Calculated properties

a shorted capacitor of polar (Pca21) Hf0.5Zr0.5O2 (001) between Ti-ended TiN(111) electrodes, 8 cation planes thick, ordered alloy, rock-salt TiN strained to fit the film, abrupt single-domain model, polarization counted from cubic fluorite, with 1/6 O removed for each outermost cation at its top interface, at the bottom electrode
functional: LDA on r²SCAN+rVV10 geometries
remark: the same calculation in r2SCAN+rVV10 missed its lab check; a band edge is near the Fermi level in r2SCAN+rVV10, so carriers may spill into the film; electrons in the film probably pin an interface's barrier; includes any change in the interface's bonding
change in electron barrier height on polarisation reversal (pointing away from the electrode minus towards it): 0.36 eV

a shorted capacitor of wurtzite Al0.86B0.14N (0001) between WSi2(110) electrodes, 8 cation planes thick, ordered alloy with zigzag chains of the rarer cation, tetragonal WSi2 strained to fit the film, single domain
functional: TASK on r²SCAN+rVV10 geometries
remark: the same calculation in r2SCAN+rVV10 missed its lab check; an interface reacted; includes any change in the interface's bonding
change in electron barrier height on polarisation reversal (pointing away from the electrode minus towards it): 0.57 eV

Cu(001)/P4mm-PbZr0.5Ti0.5O3(001)/Cu(001) junction in short circuit, 16 cation planes thick, ending in (Zr,Ti)O2 below and PbO above, ordered alloy, fcc Cu strained to fit the film, single domain, at the top electrode
functional: PBEsol on r²SCAN+rVV10 geometries
remark: the same calculation in r2SCAN+rVV10 missed its lab check; an interface reacted; a band edge may be pinned at the Fermi level; includes any change in the interface's bonding
change in electron barrier height on polarisation reversal (pointing away from the electrode minus towards it): 0.07 eV

a shorted capacitor of polar (Pca21) Hf0.5Zr0.5O2 (001) between Mo(110) electrodes, 8 cation planes thick, ordered alloy, bcc Mo strained to fit the film, single domain, polarization counted from cubic fluorite, with Sn in place of all the outermost cations at its top interface, at the bottom electrode
functional: RPBE on r²SCAN+rVV10 geometries
remark: the same calculation in r2SCAN+rVV10 missed its lab check; an interface reacted; includes any change in the interface's bonding
change in electron barrier height on polarisation reversal (pointing away from the electrode minus towards it): 0.10 eV

a shorted capacitor of polar (Pca21) Hf0.5Zr0.5O2 (001) between W(110) electrodes, 8 cation planes thick, ordered alloy, bcc W strained to fit the film, abrupt single-domain model, polarization counted from cubic fluorite, with 1 O removed for each outermost cation at its top interface, at the top electrode
functional: PBEsol with a finer k-mesh on r²SCAN+rVV10 geometries
remark: the same calculation in r2SCAN+rVV10 missed its lab check; includes any change in the interface's bonding
change in electron barrier height on polarisation reversal (pointing away from the electrode minus towards it): 0.79 eV

a shorted capacitor of polar (Pca21) Hf0.5Zr0.5O2 (111) between Pt(111) electrodes, 6 cation planes thick, ordered alloy, fcc Pt strained to fit the film, abrupt single-domain model, polarization counted from cubic fluorite, with Nb in place of all the outermost cations and 1/2 O added for each outermost cation at its top interface, at the bottom electrode
functional: RPBE on r²SCAN+rVV10 geometries
remark: the same calculation in r2SCAN+rVV10 missed its lab check; an electrode reconstructed; rough, as the potential in the film isn't linear; includes any change in the interface's bonding
change in electron barrier height on polarisation reversal (pointing away from the electrode minus towards it): 0.06 eV

a shorted capacitor of polar (Pca21) HfO2 (001) between Mo(110) electrodes, 8 cation planes thick, bcc Mo strained to fit the film, abrupt single-domain model, polarization counted from cubic fluorite, with 1 O removed for each outermost cation at its top interface, at the bottom electrode
functional: RPBE on r²SCAN+rVV10 geometries
remark: the same calculation in r2SCAN+rVV10 missed its lab check; includes any change in the interface's bonding
change in electron barrier height on polarisation reversal (pointing away from the electrode minus towards it): -0.65 eV

w-Al0.67Sc0.33N(0001) capacitor (Pt(111) electrodes, shorted, V = 0), 8 cation planes thick, ordered alloy with zigzag chains of the rarer cation, fcc Pt strained to fit the film, abrupt single-domain model, with Mo in place of the metal of the electrode's first plane at its top interface, at the bottom electrode
functional: LDA on r²SCAN+rVV10 geometries
remark: the same calculation in r2SCAN+rVV10 missed its lab check; an electrode reconstructed; includes any change in the interface's bonding
change in electron barrier height on polarisation reversal (pointing away from the electrode minus towards it): -0.43 eV

a shorted capacitor of polar (Pca21) Hf0.5Zr0.5O2 (001) on Ti-ended TiN(111) and under Al(111), 8 cation planes thick, ordered alloy, rock-salt TiN and fcc Al strained to fit the film, abrupt single-domain model, polarization counted from cubic fluorite, at the top electrode
functional: PBEsol with a finer k-mesh on r²SCAN+rVV10 geometries
remark: the same calculation in r2SCAN+rVV10 missed its lab check; the top electrode is strained by up to 6.9%; an electrode reconstructed; includes any change in the interface's bonding
change in electron barrier height on polarisation reversal (pointing away from the electrode minus towards it): -0.42 eV

shorted thin-film capacitor of wurtzite-structured Al0.67Sc0.33N(0001) with Ti-terminated TiN(111) as top and bottom electrodes, 8 cation planes thick, ordered alloy with zigzag chains of the rarer cation, rock-salt TiN strained to fit the film, abrupt single-domain model, with Ta in place of the metal of the electrode's first plane at its top interface, at the top electrode
functional: RPBE on r²SCAN+rVV10 geometries
remark: the same calculation in r2SCAN+rVV10 missed its lab check; the electrode is strained by up to 5.6%; an electrode reconstructed; includes any change in the interface's bonding
change in electron barrier height on polarisation reversal (pointing away from the electrode minus towards it): -0.83 eV

ferroelectric Pca2_1 HfO2(001) film sandwiched between Ti-terminated TiN(111) electrodes under short-circuit conditions, 8 cation planes thick, rock-salt TiN strained to fit the film, abrupt single-domain model, polarization counted from cubic fluorite, with 1/2 O added for each outermost cation at its top interface, at the top electrode
functional: r²SCAN+rVV10
remark: this method missed its lab check; includes any change in the interface's bonding
change in electron barrier height on polarisation reversal (pointing away from the electrode minus towards it): 0.11 eV
effective screening length λ_eff: 0.009 Å

shorted thin-film capacitor of wurtzite-structured Al0.75Y0.25N(0001) with Ta-terminated TaC(111) as top and bottom electrodes, 8 cation planes thick, ordered alloy with zigzag chains of the rarer cation, rock-salt TaC strained to fit the film, abrupt single-domain model
functional: TASK on r²SCAN+rVV10 geometries
remark: the same calculation in r2SCAN+rVV10 missed its lab check; the electrode is strained by up to 6.2%; includes any change in the interface's bonding
change in electron barrier height on polarisation reversal (pointing away from the electrode minus towards it): -0.30 eV

a shorted capacitor of wurtzite Al0.67Sc0.33N (0001) on Pt(111) and under Zr-ended ZrN(111), 8 cation planes thick, ordered alloy with zigzag chains of the rarer cation, fcc Pt and rock-salt ZrN strained to fit the film, abrupt single-domain model, at the bottom electrode
functional: PBEsol on r²SCAN+rVV10 geometries
remark: the same calculation in r2SCAN+rVV10 missed its lab check; a band edge may be pinned at the Fermi level; includes any change in the interface's bonding
change in electron barrier height on polarisation reversal (pointing away from the electrode minus towards it): -0.55 eV

a shorted capacitor of polar (Pca21) Hf0.5Zr0.5O2 (111) between Rh(111) electrodes, 6 cation planes thick, ordered alloy, fcc Rh strained to fit the film, abrupt single-domain model, polarization counted from cubic fluorite, with 1/2 O added for each outermost cation at its top interface, at the top electrode
functional: LDA on r²SCAN+rVV10 geometries
remark: the same calculation in r2SCAN+rVV10 missed its lab check; includes any change in the interface's bonding
change in electron barrier height on polarisation reversal (pointing away from the electrode minus towards it): -0.18 eV

a shorted capacitor of polar (Pca21) ZrO2 (001) between Ti-ended TiN(111) electrodes, 8 cation planes thick, rock-salt TiN strained to fit the film, abrupt single-domain model, polarization counted from cubic fluorite, with 1/2 O removed and 1/2 F added for each outermost cation at its top interface, at the bottom electrode
functional: PBEsol with a finer k-mesh on r²SCAN+rVV10 geometries
remark: the same calculation in r2SCAN+rVV10 missed its lab check; a band edge is near the Fermi level in r2SCAN+rVV10, so carriers may spill into the film; electrons in the film probably pin an interface's barrier; includes any change in the interface's bonding
change in electron barrier height on polarisation reversal (pointing away from the electrode minus towards it): 0.48 eV

a shorted capacitor of wurtzite AlN (0001) between TiC(110) electrodes, 8 cation planes thick, rock-salt TiC strained to fit the film, single domain
functional: LDA on r²SCAN+rVV10 geometries
remark: the same calculation in r2SCAN+rVV10 missed its lab check; an electrode reconstructed; an interface reacted; includes any change in the interface's bonding
change in electron barrier height on polarisation reversal (pointing away from the electrode minus towards it): 0.41 eV

a shorted capacitor of wurtzite Al0.67Sc0.33N (0001) between Mo(110) electrodes, 8 cation planes thick, ordered alloy with zigzag chains of the rarer cation, bcc Mo strained to fit the film, abrupt single-domain model, with Al in place of all the outermost cations at its top interface, at the top electrode
functional: RPBE on r²SCAN+rVV10 geometries
remark: the same calculation in r2SCAN+rVV10 missed its lab check; includes any change in the interface's bonding
change in electron barrier height on polarisation reversal (pointing away from the electrode minus towards it): -0.36 eV

ferroelectric Pca2_1 HfO2(001) film sandwiched between Ti-terminated TiB2(0001) electrodes under short-circuit conditions, 8 cation planes thick, AlB2-type TiB2 strained to fit the film, abrupt single-domain model, polarization counted from cubic fluorite
functional: PBEsol with a finer k-mesh on r²SCAN+rVV10 geometries
remark: the same calculation in r2SCAN+rVV10 missed its lab check; includes any change in the interface's bonding
change in electron barrier height on polarisation reversal (pointing away from the electrode minus towards it): 0.33 eV

ferroelectric Pca2_1 Hf0.5Zr0.5O2(001) film sandwiched between O-terminated RuO2(100) electrodes under short-circuit conditions, 8 cation planes thick, ordered alloy, rutile RuO2 strained to fit the film, abrupt single-domain model, polarization counted from cubic fluorite, with 1/2 O removed and 1/2 F added for each outermost cation at its top interface, at the top electrode
functional: spin-polarized r²SCAN+rVV10 on geometries relaxed without spin
remark: the same calculation in r2SCAN+rVV10 missed its lab check; an electrode reconstructed; sensitive to spin; includes any change in the interface's bonding
change in electron barrier height on polarisation reversal (pointing away from the electrode minus towards it): 0.98 eV

ferroelectric Pca2_1 ZrO2(001) film sandwiched between N-terminated ZrN(111) electrodes under short-circuit conditions, 8 cation planes thick, rock-salt ZrN strained to fit the film, single domain, polarization counted from cubic fluorite
functional: LDA on r²SCAN+rVV10 geometries
remark: the same calculation in r2SCAN+rVV10 missed its lab check; the electrode is strained by up to 6.2%; an electrode reconstructed; an interface reacted; includes any change in the interface's bonding
change in electron barrier height on polarisation reversal (pointing away from the electrode minus towards it): 0.59 eV

a shorted capacitor of wurtzite GaN (0001) between N-ended VN(111) electrodes, 8 cation planes thick, rock-salt VN strained to fit the film, abrupt single-domain model
functional: PBEsol on r²SCAN+rVV10 geometries
remark: the same calculation in r2SCAN+rVV10 missed its lab check; an electrode reconstructed; sensitive to spin; includes any change in the interface's bonding
change in electron barrier height on polarisation reversal (pointing away from the electrode minus towards it): -0.24 eV

shorted capacitor of polar (Pca21) Hf0.5Zr0.5O2 (001) on Ti-ended TiN(111) and under Ta(110), 8 cation planes thick, ordered alloy, rock-salt TiN and bcc Ta strained to fit the film, abrupt single-domain model, polarization counted from cubic fluorite, at the top electrode
functional: PBEsol with a finer k-mesh on r²SCAN+rVV10 geometries
remark: the same calculation in r2SCAN+rVV10 missed its lab check; includes any change in the interface's bonding
change in electron barrier height on polarisation reversal (pointing away from the electrode minus towards it): -0.58 eV

FE Hf0.5Zr0.5O2(001) (Pca2_1) between Si-terminated WSi2(001) plates with no voltage across them, 8 cation planes thick, ordered alloy, tetragonal WSi2 strained to fit the film, abrupt single-domain model, polarization counted from cubic fluorite
functional: LDA on r²SCAN+rVV10 geometries
remark: the same calculation in r2SCAN+rVV10 missed its lab check; includes any change in the interface's bonding
change in electron barrier height on polarisation reversal (pointing away from the electrode minus towards it): -0.84 eV

ferroelectric orthorhombic (Pca2_1) Hf0.5Zr0.5O2 (001) film sandwiched between short-circuited NiO2-terminated LaNiO3(001) electrodes, 8 cation planes thick, ordered alloy, cubic perovskite LaNiO3 strained to fit the film, abrupt single-domain model, polarization counted from cubic fluorite
functional: PBEsol on r²SCAN+rVV10 geometries
remark: the same calculation in r2SCAN+rVV10 missed its lab check; the electrode is strained by up to 6.2%; an electrode reconstructed; a band edge is near the Fermi level in r2SCAN+rVV10, so carriers may spill into the film; includes any change in the interface's bonding
change in electron barrier height on polarisation reversal (pointing away from the electrode minus towards it): 0.02 eV

ferroelectric Pca2_1 Hf0.5Zr0.5O2(001) film sandwiched between N-terminated NbN(111) electrodes under short-circuit conditions, 8 cation planes thick, ordered alloy, rock-salt NbN strained to fit the film, abrupt single-domain model, polarization counted from cubic fluorite
functional: TASK on r²SCAN+rVV10 geometries
remark: the same calculation in r2SCAN+rVV10 missed its lab check; an electrode reconstructed; includes any change in the interface's bonding
change in electron barrier height on polarisation reversal (pointing away from the electrode minus towards it): -1.93 eV

FE Hf0.5Zr0.5O2(001) (Pca2_1) between Si-terminated CoSi2(001) plates with no voltage across them, 8 cation planes thick, ordered alloy, fluorite-type CoSi2 strained to fit the film, abrupt single-domain model, polarization counted from cubic fluorite, with 1/2 O removed and 1/2 N added for each outermost cation at its top interface, at the top electrode
functional: LDA on r²SCAN+rVV10 geometries
remark: the same calculation in r2SCAN+rVV10 missed its lab check; the electrode is strained by up to 5.1%; includes any change in the interface's bonding
change in electron barrier height on polarisation reversal (pointing away from the electrode minus towards it): -0.49 eV

ferroelectric Pca2_1 Hf0.5Zr0.5O2(001) film sandwiched between Ti-terminated TiB2(0001) electrodes under short-circuit conditions, 8 cation planes thick, ordered alloy, AlB2-type TiB2 strained to fit the film, abrupt single-domain model, polarization counted from cubic fluorite
functional: TASK on r²SCAN+rVV10 geometries
remark: the same calculation in r2SCAN+rVV10 missed its lab check; a band edge is near the Fermi level in r2SCAN+rVV10, so carriers may spill into the film; electrons in the film probably pin an interface's barrier; includes any change in the interface's bonding
change in electron barrier height on polarisation reversal (pointing away from the electrode minus towards it): 0.99 eV

w-Al0.67Sc0.33N(0001) capacitor (W(110) electrodes, shorted, V = 0), 8 cation planes thick, ordered alloy with zigzag chains of the rarer cation, bcc W strained to fit the film, abrupt single-domain model, with 1 N added for each outermost cation at its top interface, at the top electrode
functional: r²SCAN+rVV10
remark: this method missed its lab check; an electrode reconstructed; includes any change in the interface's bonding
change in electron barrier height on polarisation reversal (pointing away from the electrode minus towards it): 0.47 eV
effective screening length λ_eff: 0.020 Å

ZrN(001)/Pca2_1-Hf0.5Zr0.5O2(001)/ZrN(001) capacitor under short-circuit boundary conditions, 8 cation planes thick, ordered alloy, rock-salt ZrN strained to fit the film, abrupt single-domain model, polarization counted from cubic fluorite
functional: PBEsol on r²SCAN+rVV10 geometries
remark: the same calculation in r2SCAN+rVV10 missed its lab check; includes any change in the interface's bonding
change in electron barrier height on polarisation reversal (pointing away from the electrode minus towards it): 0.05 eV

IrAl(110)/Pca2_1-ZrO2(001)/IrAl(110) heterostructure under short-circuit boundary conditions, 8 cation planes thick, CsCl-type IrAl strained to fit the film, abrupt single-domain model, polarization counted from cubic fluorite
functional: LDA on r²SCAN+rVV10 geometries
remark: the same calculation in r2SCAN+rVV10 missed its lab check; includes any change in the interface's bonding
change in electron barrier height on polarisation reversal (pointing away from the electrode minus towards it): -0.38 eV

Ru/o-Hf0.5Zr0.5O2/Ru stack in short circuit ((111)-oriented Pca2_1 film, (0001)-oriented metal), 6 cation planes thick, ordered alloy, hcp Ru strained to fit the film, abrupt single-domain model, polarization counted from cubic fluorite, with V in place of all the outermost cations and 1/2 O added for each outermost cation at its top interface, at the top electrode
functional: PBEsol on r²SCAN+rVV10 geometries
remark: the same calculation in r2SCAN+rVV10 missed its lab check; sensitive to spin; includes any change in the interface's bonding
change in electron barrier height on polarisation reversal (pointing away from the electrode minus towards it): -0.54 eV

RuAl(110)/Pca2_1-Hf0.5Zr0.5O2(001)/RuAl(110) heterostructure under short-circuit boundary conditions, 8 cation planes thick, ordered alloy, CsCl-type RuAl strained to fit the film, abrupt single-domain model, polarization counted from cubic fluorite, with 1/2 F added for each outermost cation at its top interface, at the bottom electrode
functional: spin-polarized r²SCAN+rVV10 on geometries relaxed without spin
remark: the same calculation in r2SCAN+rVV10 missed its lab check; includes any change in the interface's bonding
change in electron barrier height on polarisation reversal (pointing away from the electrode minus towards it): -0.02 eV